Relaxed structures from a DFT study of these cases:
- Mo(CO)6 adsorbed on a full inhibitor layer of diethyl sulfide (bound by Et2S → C2H5S* + C2H5*; 2.2 per nm²) on bare TiN(100)
- the reaction [C2H5S]* + Mo(CO)6 → [C2H5S]Mo(CO)5* + CO at a full inhibitor layer of diethyl sulfide (bound by Et2S → C2H5S* + C2H5*; 2.2 per nm²) on bare TiN(100)
- the reaction Mo(CO)6 → Mo(CO)5* + CO* at a full inhibitor layer of diethyl sulfide (bound by Et2S → C2H5S* + C2H5*; 2.2 per nm²) on bare TiN(100)
- Mo(CO)6 adsorbed on a full inhibitor layer of diethyl sulfide (bound by Et2S → C2H5S* + C2H5*; 2.2 per nm²), less one molecule per cell, on bare TiN(100)
- the reaction [C2H5S]* + Mo(CO)6 → [C2H5S]Mo(CO)5* + CO at a full inhibitor layer of diethyl sulfide (bound by Et2S → C2H5S* + C2H5*; 2.2 per nm²), less one molecule per cell, on bare TiN(100)

They can include metastable forms and reference structures, such as a clean host or a free molecule. Learned potentials proposed many of the starting structures, and made any amorphous part.

A slab (C18H30MoN80O6S3Ti80), relaxed in r2SCAN+rVV10 with the first 80 atoms held:
218
Lattice="13.3585 0 0 0 13.3585 0 0 0 27.5" pbc="T T F"
N 0 0 6
N 6.679 0 6
Ti 4.676 0.668 6
Ti 11.355 0.668 6
N 2.672 1.336 6
N 9.351 1.336 6
Ti 0.668 2.004 6
Ti 7.347 2.004 6
N 5.343 2.672 6
N 12.023 2.672 6
Ti 3.34 3.34 6
Ti 10.019 3.34 6
N 1.336 4.008 6
N 8.015 4.008 6
Ti 6.011 4.676 6
Ti 12.691 4.676 6
N 4.008 5.343 6
N 10.687 5.343 6
Ti 2.004 6.011 6
Ti 8.683 6.011 6
N 0 6.679 6
N 6.679 6.679 6
Ti 4.676 7.347 6
Ti 11.355 7.347 6
N 2.672 8.015 6
N 9.351 8.015 6
Ti 0.668 8.683 6
Ti 7.347 8.683 6
N 5.343 9.351 6
N 12.023 9.351 6
Ti 3.34 10.019 6
Ti 10.019 10.019 6
N 1.336 10.687 6
N 8.015 10.687 6
Ti 6.011 11.355 6
Ti 12.691 11.355 6
N 4.008 12.023 6
N 10.687 12.023 6
Ti 2.004 12.691 6
Ti 8.683 12.691 6
Ti 0 0 8.112
Ti 6.679 0 8.112
N 4.676 0.668 8.112
N 11.355 0.668 8.112
Ti 2.672 1.336 8.112
Ti 9.351 1.336 8.112
N 0.668 2.004 8.112
N 7.347 2.004 8.112
Ti 5.343 2.672 8.112
Ti 12.023 2.672 8.112
N 3.34 3.34 8.112
N 10.019 3.34 8.112
Ti 1.336 4.008 8.112
Ti 8.015 4.008 8.112
N 6.011 4.676 8.112
N 12.691 4.676 8.112
Ti 4.008 5.343 8.112
Ti 10.687 5.343 8.112
N 2.004 6.011 8.112
N 8.683 6.011 8.112
Ti 0 6.679 8.112
Ti 6.679 6.679 8.112
N 4.676 7.347 8.112
N 11.355 7.347 8.112
Ti 2.672 8.015 8.112
Ti 9.351 8.015 8.112
N 0.668 8.683 8.112
N 7.347 8.683 8.112
Ti 5.343 9.351 8.112
Ti 12.023 9.351 8.112
N 3.34 10.019 8.112
N 10.019 10.019 8.112
Ti 1.336 10.687 8.112
Ti 8.015 10.687 8.112
N 6.011 11.355 8.112
N 12.691 11.355 8.112
Ti 4.008 12.023 8.112
Ti 10.687 12.023 8.112
N 2.004 12.691 8.112
N 8.683 12.691 8.112
N 6.673 0.005 10.239
Ti 4.699 0.65 10.247
Ti 11.361 0.683 10.207
N 9.344 1.345 10.24
Ti 0.671 1.975 10.21
Ti 7.318 1.993 10.223
Ti 3.358 3.322 10.213
Ti 10.048 3.358 10.223
N 1.338 4.008 10.242
N 8.025 4.012 10.241
Ti 6.008 4.698 10.204
Ti 12.656 4.662 10.228
N 10.695 5.336 10.239
Ti 2.046 6.032 10.217
Ti 8.739 6.023 10.227
N 0.008 6.667 10.248
N 6.691 6.69 10.248
Ti 11.346 7.324 10.231
Ti 4.648 7.363 10.236
Ti 0.677 8.679 10.241
Ti 7.347 8.691 10.246
Ti 10.025 9.996 10.197
N 7.998 10.692 10.236
Ti 12.698 11.35 10.239
N 10.675 12.025 10.229
Ti 8.637 12.699 10.209
N 2.68 1.325 10.251
N 5.347 2.682 10.264
N 12.031 2.663 10.269
N 4.017 5.341 10.261
N 2.667 8.019 10.253
N 9.354 8.021 10.268
N 12.022 9.34 10.269
N 5.341 9.36 10.259
Ti 3.328 10.005 10.283
N 1.331 10.681 10.256
Ti 5.967 11.39 10.252
N 3.992 12.022 10.295
Ti 2.018 12.672 10.257
N 13.356 13.349 10.26
Ti 9.333 1.334 12.227
N 0.723 2.023 12.245
Ti 1.352 3.998 12.212
Ti 8.04 4.025 12.231
N 6.088 4.714 12.236
Ti 6.71 6.705 12.234
N 9.98 10.086 12.226
Ti 8.001 10.696 12.227
Ti 10.681 12.024 12.202
N 11.285 0.64 12.263
N 4.733 0.727 12.286
N 7.355 2.044 12.34
N 3.298 3.315 12.266
N 2.02 5.977 12.326
Ti 0.009 6.665 12.251
N 11.385 7.286 12.289
N 0.641 8.661 12.345
Ti 5.343 9.345 12.314
Ti 1.267 10.657 12.305
N 1.923 12.67 12.327
N 8.677 12.695 12.336
Ti 13.351 0.025 12.369
Ti 2.691 1.329 12.352
Ti 12.041 2.624 12.364
Ti 5.326 2.723 12.353
N 10.027 3.312 12.353
N 12.714 4.65 12.373
Ti 4.049 5.327 12.373
N 8.699 6.026 12.356
N 4.689 7.335 12.371
Ti 9.388 8.035 12.369
N 7.362 8.694 12.385
Ti 11.973 9.33 12.364
N 3.319 9.99 12.368
N 6.01 11.37 12.37
N 12.645 11.353 12.383
Ti 6.682 0.03 12.498
Ti 10.707 5.316 12.532
Ti 2.676 7.979 12.528
Ti 3.978 12.076 12.527
C 3.446 13.235 14.335
O 3.012 1.02 14.418
S 12.985 1.333 14.535
S 4.847 4.28 14.536
C 6.831 0.208 14.621
H 0.761 6.265 14.603
C 2.445 7.665 14.646
S 10.738 8.71 14.566
O 5.352 9.441 14.585
O 0.983 10.571 14.612
H 10.379 11.098 14.617
H 8.643 4.087 14.706
C 10.581 5.116 14.658
H 8.045 10.098 14.678
H 8.985 0.297 14.865
H 5.947 0.767 14.948
H 8.175 1.877 14.936
H 11.232 4.268 14.908
H 3.221 6.934 14.91
H 11.004 0.054 14.981
H 2.672 3.34 14.99
H 0.303 7.949 14.96
C 4.736 10.329 15.043
H 6.699 12.532 14.964
H 8.57 5.801 15.131
H 11.037 6.007 15.106
C 1.077 7.193 15.118
C 1.964 10.947 15.119
C 8.083 0.82 15.21
C 9.185 4.903 15.222
H 2.72 8.59 15.164
C 10.128 10.267 15.292
C 11.763 0.527 15.614
C 3.419 3.866 15.593
C 8.641 10.262 15.587
H 2.985 4.814 15.919
H 8.324 11.206 16.038
Mo 3.591 11.685 15.958
H 10.563 2.272 16.057
H 12.287 13.087 16.144
H 1.044 6.931 16.183
H 10.702 10.435 16.206
H 8.114 0.788 16.307
H 9.181 4.611 16.279
H 8.378 9.443 16.26
H 4.268 2.078 16.455
C 11.132 1.506 16.588
C 3.832 3.022 16.786
C 2.326 13.018 16.925
C 5.193 12.592 16.97
H 11.9 2.006 17.179
H 10.453 0.989 17.271
O 1.591 0.365 17.433
H 2.964 2.798 17.41
H 4.571 3.545 17.394
C 3.42 10.412 17.514
O 5.975 13.036 17.672
O 3.284 9.669 18.375

A slab (C18H30MoN80O6S3Ti80), relaxed in r2SCAN+rVV10 with the first 80 atoms held:
218
Lattice="13.3585 0 0 0 13.3585 0 0 0 27.5" pbc="T T F"
N 0 0 6
N 6.679 0 6
Ti 4.676 0.668 6
Ti 11.355 0.668 6
N 2.672 1.336 6
N 9.351 1.336 6
Ti 0.668 2.004 6
Ti 7.347 2.004 6
N 5.343 2.672 6
N 12.023 2.672 6
Ti 3.34 3.34 6
Ti 10.019 3.34 6
N 1.336 4.008 6
N 8.015 4.008 6
Ti 6.011 4.676 6
Ti 12.691 4.676 6
N 4.008 5.343 6
N 10.687 5.343 6
Ti 2.004 6.011 6
Ti 8.683 6.011 6
N 0 6.679 6
N 6.679 6.679 6
Ti 4.676 7.347 6
Ti 11.355 7.347 6
N 2.672 8.015 6
N 9.351 8.015 6
Ti 0.668 8.683 6
Ti 7.347 8.683 6
N 5.343 9.351 6
N 12.023 9.351 6
Ti 3.34 10.019 6
Ti 10.019 10.019 6
N 1.336 10.687 6
N 8.015 10.687 6
Ti 6.011 11.355 6
Ti 12.691 11.355 6
N 4.008 12.023 6
N 10.687 12.023 6
Ti 2.004 12.691 6
Ti 8.683 12.691 6
Ti 0 0 8.112
Ti 6.679 0 8.112
N 4.676 0.668 8.112
N 11.355 0.668 8.112
Ti 2.672 1.336 8.112
Ti 9.351 1.336 8.112
N 0.668 2.004 8.112
N 7.347 2.004 8.112
Ti 5.343 2.672 8.112
Ti 12.023 2.672 8.112
N 3.34 3.34 8.112
N 10.019 3.34 8.112
Ti 1.336 4.008 8.112
Ti 8.015 4.008 8.112
N 6.011 4.676 8.112
N 12.691 4.676 8.112
Ti 4.008 5.343 8.112
Ti 10.687 5.343 8.112
N 2.004 6.011 8.112
N 8.683 6.011 8.112
Ti 0 6.679 8.112
Ti 6.679 6.679 8.112
N 4.676 7.347 8.112
N 11.355 7.347 8.112
Ti 2.672 8.015 8.112
Ti 9.351 8.015 8.112
N 0.668 8.683 8.112
N 7.347 8.683 8.112
Ti 5.343 9.351 8.112
Ti 12.023 9.351 8.112
N 3.34 10.019 8.112
N 10.019 10.019 8.112
Ti 1.336 10.687 8.112
Ti 8.015 10.687 8.112
N 6.011 11.355 8.112
N 12.691 11.355 8.112
Ti 4.008 12.023 8.112
Ti 10.687 12.023 8.112
N 2.004 12.691 8.112
N 8.683 12.691 8.112
N 6.672 0.007 10.238
Ti 4.707 0.677 10.233
Ti 11.368 0.679 10.209
N 2.678 1.331 10.24
N 9.345 1.344 10.241
Ti 0.658 1.986 10.209
Ti 7.317 1.989 10.232
Ti 3.357 3.339 10.215
Ti 10.046 3.357 10.227
N 1.336 4.014 10.244
N 8.023 4.01 10.245
Ti 6.007 4.687 10.213
Ti 12.656 4.667 10.23
N 10.694 5.337 10.242
Ti 2.045 6.042 10.225
Ti 8.737 6.02 10.231
Ti 11.345 7.327 10.235
Ti 4.65 7.353 10.235
Ti 0.675 8.684 10.245
Ti 7.353 8.684 10.246
Ti 10.024 9.999 10.2
N 8.009 10.69 10.233
Ti 6.003 11.385 10.225
Ti 12.699 11.35 10.243
N 3.994 12.019 10.243
N 10.676 12.026 10.233
Ti 1.984 12.686 10.238
Ti 8.637 12.706 10.212
N 5.344 2.685 10.267
N 12.027 2.666 10.268
N 4.017 5.342 10.262
N 0.007 6.671 10.251
N 6.691 6.685 10.252
N 2.666 8.015 10.253
N 9.356 8.02 10.27
N 12.023 9.343 10.271
N 5.344 9.356 10.255
Ti 3.322 9.98 10.251
N 1.332 10.683 10.252
N 13.353 13.353 10.259
Ti 9.325 1.332 12.229
Ti 1.349 4.006 12.215
Ti 8.037 4.02 12.239
Ti 6.706 6.702 12.239
N 9.981 10.086 12.232
Ti 7.998 10.701 12.22
Ti 4 12.023 12.228
Ti 10.682 12.028 12.207
N 11.291 0.644 12.266
N 4.673 0.674 12.35
Ti 2.677 1.33 12.256
N 0.714 2.027 12.258
Ti 5.327 2.72 12.348
N 3.298 3.318 12.276
N 10.024 3.311 12.349
N 6.081 4.707 12.253
N 2.018 5.985 12.348
Ti 0.011 6.673 12.251
N 11.386 7.288 12.29
Ti 5.347 9.348 12.28
Ti 1.296 10.682 12.295
N 5.997 11.366 12.344
N 8.676 12.696 12.345
Ti 13.348 0.019 12.365
N 7.344 2.029 12.362
Ti 12.047 2.618 12.356
N 12.715 4.656 12.375
Ti 4.043 5.326 12.379
N 8.699 6.024 12.361
N 4.693 7.345 12.376
Ti 9.39 8.034 12.373
N 0.646 8.673 12.353
N 7.357 8.699 12.405
Ti 11.982 9.347 12.364
N 3.334 10.022 12.376
N 12.655 11.359 12.395
N 1.994 12.687 12.367
Ti 6.658 0.022 12.505
Ti 10.706 5.311 12.53
Ti 2.682 7.997 12.517
O 2.955 1.024 14.618
S 12.956 1.259 14.58
S 4.821 4.324 14.577
S 10.756 8.69 14.569
H 10.102 11.013 14.635
C 6.798 0.035 14.662
H 8.68 3.974 14.682
C 10.571 5.08 14.659
H 0.868 6.316 14.711
C 2.499 7.767 14.664
O 1 10.688 14.68
H 8.825 0.837 14.818
O 5.252 9.835 14.764
H 10.89 0.069 14.882
H 11.243 4.248 14.909
H 3.302 7.073 14.946
H 5.8 0.296 15.031
H 2.641 3.389 15.007
H 0.35 7.99 14.988
H 7.98 9.739 15.025
H 6.982 12.353 14.963
H 8.526 5.691 15.093
H 10.993 5.981 15.119
H 2.752 8.724 15.137
C 3.206 0.089 15.241
H 7.545 2.01 15.151
C 9.175 4.817 15.2
C 1.154 7.273 15.18
C 7.83 0.963 15.278
C 4.62 10.619 15.324
C 10.074 10.183 15.356
C 1.842 11.072 15.37
C 11.674 0.422 15.565
C 3.367 3.943 15.611
H 2.905 4.894 15.885
C 8.654 9.978 15.854
H 12.131 12.894 16.013
H 10.6 2.197 16.179
H 10.743 10.453 16.176
H 9.16 4.531 16.26
H 1.14 7.069 16.259
H 7.984 0.798 16.353
H 8.282 10.876 16.357
Mo 3.372 11.808 16.443
C 11.091 1.333 16.631
H 4.314 2.261 16.593
H 8.607 9.141 16.553
C 3.75 3.159 16.856
H 10.354 0.799 17.236
H 11.877 1.702 17.292
H 2.858 2.861 17.414
C 5.018 12.625 17.441
H 4.382 3.76 17.511
C 2.048 12.799 17.677
C 3.26 10.211 17.753
O 5.9 13.074 18.002
O 1.295 13.324 18.352
O 3.152 9.339 18.478

A slab (C18H30MoN80O6S3Ti80), relaxed in r2SCAN+rVV10 with the first 80 atoms held:
218
Lattice="13.3585 0 0 0 13.3585 0 0 0 27.5" pbc="T T F"
N 0 0 6
N 6.679 0 6
Ti 4.676 0.668 6
Ti 11.355 0.668 6
N 2.672 1.336 6
N 9.351 1.336 6
Ti 0.668 2.004 6
Ti 7.347 2.004 6
N 5.343 2.672 6
N 12.023 2.672 6
Ti 3.34 3.34 6
Ti 10.019 3.34 6
N 1.336 4.008 6
N 8.015 4.008 6
Ti 6.011 4.676 6
Ti 12.691 4.676 6
N 4.008 5.343 6
N 10.687 5.343 6
Ti 2.004 6.011 6
Ti 8.683 6.011 6
N 0 6.679 6
N 6.679 6.679 6
Ti 4.676 7.347 6
Ti 11.355 7.347 6
N 2.672 8.015 6
N 9.351 8.015 6
Ti 0.668 8.683 6
Ti 7.347 8.683 6
N 5.343 9.351 6
N 12.023 9.351 6
Ti 3.34 10.019 6
Ti 10.019 10.019 6
N 1.336 10.687 6
N 8.015 10.687 6
Ti 6.011 11.355 6
Ti 12.691 11.355 6
N 4.008 12.023 6
N 10.687 12.023 6
Ti 2.004 12.691 6
Ti 8.683 12.691 6
Ti 0 0 8.112
Ti 6.679 0 8.112
N 4.676 0.668 8.112
N 11.355 0.668 8.112
Ti 2.672 1.336 8.112
Ti 9.351 1.336 8.112
N 0.668 2.004 8.112
N 7.347 2.004 8.112
Ti 5.343 2.672 8.112
Ti 12.023 2.672 8.112
N 3.34 3.34 8.112
N 10.019 3.34 8.112
Ti 1.336 4.008 8.112
Ti 8.015 4.008 8.112
N 6.011 4.676 8.112
N 12.691 4.676 8.112
Ti 4.008 5.343 8.112
Ti 10.687 5.343 8.112
N 2.004 6.011 8.112
N 8.683 6.011 8.112
Ti 0 6.679 8.112
Ti 6.679 6.679 8.112
N 4.676 7.347 8.112
N 11.355 7.347 8.112
Ti 2.672 8.015 8.112
Ti 9.351 8.015 8.112
N 0.668 8.683 8.112
N 7.347 8.683 8.112
Ti 5.343 9.351 8.112
Ti 12.023 9.351 8.112
N 3.34 10.019 8.112
N 10.019 10.019 8.112
Ti 1.336 10.687 8.112
Ti 8.015 10.687 8.112
N 6.011 11.355 8.112
N 12.691 11.355 8.112
Ti 4.008 12.023 8.112
Ti 10.687 12.023 8.112
N 2.004 12.691 8.112
N 8.683 12.691 8.112
N 6.676 0.003 10.241
Ti 4.719 0.678 10.225
Ti 11.363 0.666 10.216
N 2.678 1.333 10.234
N 9.346 1.34 10.246
Ti 0.644 2 10.196
Ti 7.319 1.986 10.23
Ti 3.36 3.349 10.203
Ti 10.048 3.352 10.23
N 1.333 4.019 10.24
N 8.023 4.001 10.244
Ti 6.009 4.672 10.213
Ti 12.656 4.683 10.233
N 10.692 5.342 10.246
Ti 2.02 6.047 10.237
Ti 8.733 6.002 10.214
N 6.686 6.681 10.241
Ti 4.642 7.339 10.221
Ti 11.372 7.333 10.248
N 9.356 8.016 10.241
Ti 7.339 8.692 10.227
N 5.338 9.355 10.247
Ti 3.32 9.982 10.236
Ti 10.043 10.008 10.226
N 8.016 10.686 10.239
Ti 12.704 11.349 10.244
Ti 6.011 11.385 10.226
N 3.997 12.022 10.245
N 10.678 12.022 10.24
Ti 1.98 12.681 10.229
Ti 8.637 12.697 10.22
N 5.344 2.68 10.265
N 12.023 2.668 10.267
N 4.01 5.34 10.266
N 0.007 6.678 10.259
N 2.665 8.017 10.253
Ti 0.664 8.686 10.276
N 12.03 9.346 10.275
N 1.334 10.682 10.252
N 13.353 13.356 10.261
Ti 2.671 1.332 12.208
Ti 9.33 1.324 12.236
N 0.72 2.03 12.23
N 3.285 3.311 12.244
Ti 1.341 4.011 12.215
Ti 8.035 4.017 12.243
Ti 6.692 6.694 12.216
Ti 9.355 8.013 12.236
Ti 8.004 10.687 12.233
Ti 4.01 12.032 12.229
Ti 10.683 12.018 12.222
N 11.292 0.64 12.276
N 6.077 4.709 12.263
N 8.681 6.022 12.319
Ti 0.004 6.676 12.323
N 4.7 7.328 12.335
N 11.349 7.338 12.349
Ti 5.342 9.344 12.254
N 3.344 10.036 12.333
N 9.998 10.024 12.34
Ti 1.332 10.703 12.303
Ti 13.34 0.035 12.362
N 4.663 0.68 12.376
N 7.342 2.02 12.367
Ti 12.041 2.631 12.37
Ti 5.34 2.708 12.37
N 10.027 3.312 12.357
N 12.696 4.652 12.364
Ti 4.037 5.302 12.368
N 2.022 5.996 12.368
N 0.671 8.682 12.392
N 7.348 8.684 12.387
Ti 11.997 9.364 12.405
N 5.995 11.349 12.36
N 12.678 11.383 12.365
N 2.007 12.709 12.364
N 8.679 12.684 12.352
Ti 6.661 0.011 12.524
Ti 10.689 5.323 12.509
Ti 2.689 8.001 12.513
S 12.976 1.421 14.538
H 8.759 3.766 14.634
S 4.801 4.023 14.553
C 10.362 5.253 14.624
O 0.044 6.516 14.557
C 3.026 8.097 14.629
H 5.141 8.653 14.618
O 1.305 10.955 14.623
H 10.36 11.435 14.615
H 3.034 2.391 14.747
H 1.871 4.645 14.747
C 6.777 13.318 14.669
H 8.802 0.772 14.815
H 8.207 5.44 14.879
H 8.756 9.511 14.874
H 4.025 10.01 14.933
H 6.975 12.27 14.93
H 10.933 0.264 15.011
H 11.185 4.652 15.035
H 10.521 6.282 14.971
H 3.147 7.059 14.964
S 11.788 9.547 14.987
H 5.781 0.191 15.067
C 9.015 4.736 15.1
H 2.086 8.461 15.059
C 4.192 8.944 15.114
H 7.521 1.924 15.214
C 7.815 0.875 15.299
C 3.381 3.22 15.378
C 10.467 10.717 15.439
C 0.603 11.213 15.489
C 11.691 0.748 15.636
C 13.118 7.014 15.572
C 2.236 4.17 15.666
C 9.129 10.072 15.738
H 10.546 2.563 15.901
H 8.39 10.833 16.005
H 1.399 3.642 16.128
H 8.964 4.543 16.178
H 4.401 8.835 16.184
H 12.165 13.329 16.24
H 3.762 2.775 16.299
H 2.552 4.983 16.324
H 10.825 11.291 16.295
H 7.99 0.671 16.362
C 11.065 1.82 16.509
H 9.209 9.373 16.571
H 11.825 2.336 17.097
Mo 12.529 8.169 17.079
H 10.34 1.379 17.198
C 10.72 7.246 17.323
C 1.042 8.957 17.352
O 9.75 6.711 17.619
O 2.078 9.31 17.694
C 11.85 9.707 18.266
C 13.097 6.978 18.557
O 11.471 10.605 18.865
O 0.071 6.266 19.398

A slab (C17H30MoN80O5S3Ti80), relaxed in r2SCAN+rVV10 with the first 80 atoms held:
216
Lattice="13.3585 0 0 0 13.3585 0 0 0 27.5" pbc="T T F"
N 0 0 6
N 6.679 0 6
Ti 4.676 0.668 6
Ti 11.355 0.668 6
N 2.672 1.336 6
N 9.351 1.336 6
Ti 0.668 2.004 6
Ti 7.347 2.004 6
N 5.343 2.672 6
N 12.023 2.672 6
Ti 3.34 3.34 6
Ti 10.019 3.34 6
N 1.336 4.008 6
N 8.015 4.008 6
Ti 6.011 4.676 6
Ti 12.691 4.676 6
N 4.008 5.343 6
N 10.687 5.343 6
Ti 2.004 6.011 6
Ti 8.683 6.011 6
N 0 6.679 6
N 6.679 6.679 6
Ti 4.676 7.347 6
Ti 11.355 7.347 6
N 2.672 8.015 6
N 9.351 8.015 6
Ti 0.668 8.683 6
Ti 7.347 8.683 6
N 5.343 9.351 6
N 12.023 9.351 6
Ti 3.34 10.019 6
Ti 10.019 10.019 6
N 1.336 10.687 6
N 8.015 10.687 6
Ti 6.011 11.355 6
Ti 12.691 11.355 6
N 4.008 12.023 6
N 10.687 12.023 6
Ti 2.004 12.691 6
Ti 8.683 12.691 6
Ti 0 0 8.112
Ti 6.679 0 8.112
N 4.676 0.668 8.112
N 11.355 0.668 8.112
Ti 2.672 1.336 8.112
Ti 9.351 1.336 8.112
N 0.668 2.004 8.112
N 7.347 2.004 8.112
Ti 5.343 2.672 8.112
Ti 12.023 2.672 8.112
N 3.34 3.34 8.112
N 10.019 3.34 8.112
Ti 1.336 4.008 8.112
Ti 8.015 4.008 8.112
N 6.011 4.676 8.112
N 12.691 4.676 8.112
Ti 4.008 5.343 8.112
Ti 10.687 5.343 8.112
N 2.004 6.011 8.112
N 8.683 6.011 8.112
Ti 0 6.679 8.112
Ti 6.679 6.679 8.112
N 4.676 7.347 8.112
N 11.355 7.347 8.112
Ti 2.672 8.015 8.112
Ti 9.351 8.015 8.112
N 0.668 8.683 8.112
N 7.347 8.683 8.112
Ti 5.343 9.351 8.112
Ti 12.023 9.351 8.112
N 3.34 10.019 8.112
N 10.019 10.019 8.112
Ti 1.336 10.687 8.112
Ti 8.015 10.687 8.112
N 6.011 11.355 8.112
N 12.691 11.355 8.112
Ti 4.008 12.023 8.112
Ti 10.687 12.023 8.112
N 2.004 12.691 8.112
N 8.683 12.691 8.112
N 6.674 0.004 10.241
Ti 4.716 0.677 10.227
Ti 11.364 0.669 10.217
N 2.676 1.33 10.236
N 9.346 1.343 10.246
Ti 0.643 1.997 10.2
Ti 7.319 1.986 10.23
Ti 3.36 3.346 10.203
Ti 10.049 3.354 10.233
N 1.333 4.018 10.241
N 8.025 4.003 10.244
Ti 6.01 4.673 10.212
Ti 12.655 4.681 10.234
N 10.694 5.343 10.246
Ti 2.023 6.045 10.237
Ti 8.738 6.005 10.216
N 6.689 6.68 10.24
Ti 4.644 7.34 10.218
Ti 11.368 7.331 10.249
N 9.356 8.016 10.246
Ti 7.342 8.689 10.23
N 5.338 9.355 10.245
Ti 3.318 9.984 10.241
Ti 10.036 10.008 10.205
N 8.011 10.688 10.232
Ti 6.004 11.386 10.223
N 3.994 12.021 10.247
N 10.678 12.025 10.237
Ti 1.979 12.677 10.235
Ti 8.637 12.702 10.218
N 5.344 2.679 10.264
N 12.023 2.668 10.268
N 4.011 5.338 10.266
N 0.008 6.678 10.256
N 2.668 8.016 10.256
Ti 0.67 8.687 10.27
N 12.028 9.346 10.267
N 1.333 10.682 10.262
Ti 12.704 11.349 10.253
N 13.352 13.356 10.268
Ti 2.671 1.33 12.211
Ti 9.328 1.327 12.237
N 0.72 2.029 12.233
N 3.286 3.31 12.247
Ti 1.343 4.01 12.216
Ti 8.038 4.02 12.24
Ti 6.695 6.696 12.215
Ti 7.996 10.69 12.218
Ti 4.004 12.028 12.233
Ti 10.68 12.023 12.22
N 11.291 0.642 12.281
N 6.079 4.708 12.261
N 8.687 6.021 12.33
Ti 0.01 6.675 12.309
N 4.71 7.325 12.315
N 11.357 7.336 12.34
Ti 9.356 8.019 12.258
Ti 5.348 9.345 12.253
N 3.345 10.03 12.339
N 9.984 10.037 12.274
Ti 1.319 10.696 12.331
N 8.675 12.688 12.344
Ti 13.34 0.03 12.371
N 4.663 0.679 12.379
N 7.342 2.021 12.364
Ti 12.04 2.635 12.373
Ti 5.342 2.706 12.368
N 10.027 3.319 12.371
N 12.7 4.656 12.366
Ti 4.04 5.296 12.364
N 2.026 5.994 12.366
N 0.669 8.677 12.391
N 7.35 8.688 12.391
Ti 11.982 9.372 12.373
N 5.994 11.351 12.36
N 12.666 11.372 12.399
N 2.004 12.704 12.38
Ti 6.66 0.01 12.522
Ti 10.692 5.333 12.53
Ti 2.706 7.997 12.509
H 9.917 11.287 14.389
S 12.971 1.467 14.541
H 5.264 8.712 14.532
S 4.821 4.013 14.553
O 0.13 6.524 14.581
C 3.193 7.998 14.619
O 1.281 10.676 14.643
H 8.751 3.901 14.708
H 1.892 4.63 14.749
C 10.432 5.306 14.662
C 6.81 13.318 14.669
H 8.814 0.822 14.804
H 3.055 2.381 14.764
S 11.118 9.259 14.848
H 3.446 6.959 14.866
H 4.065 9.973 14.934
H 7.053 12.28 14.938
H 11.231 4.651 15.034
H 8.296 5.596 14.965
H 10.652 6.315 15.032
H 5.812 0.157 15.081
H 10.936 0.316 15.073
C 4.316 8.918 15.072
H 7.506 1.956 15.166
C 9.072 4.852 15.17
H 2.288 8.23 15.188
C 7.822 0.917 15.28
C 10.406 10.881 15.288
C 3.405 3.214 15.387
C 13.347 7.34 15.398
C 0.714 10.028 15.427
H 11.221 11.548 15.561
C 11.688 0.841 15.67
C 2.264 4.169 15.672
H 10.508 2.641 15.838
H 1.429 3.648 16.147
H 4.59 8.788 16.126
H 8.516 10.174 16.058
H 9.043 4.66 16.25
H 12.168 0.106 16.322
H 7.997 0.747 16.35
H 3.789 2.774 16.31
H 2.587 4.992 16.314
C 9.364 10.78 16.386
C 11.044 1.947 16.486
Mo 12.975 8.863 16.62
H 8.997 11.774 16.654
H 11.795 2.514 17.039
H 10.331 1.53 17.201
H 9.778 10.315 17.282
C 11.637 7.673 17.673
C 1.148 8.442 17.826
C 12.461 10.509 17.762
O 10.879 7.02 18.221
O 12.189 11.433 18.379
O 2.061 8.188 18.477
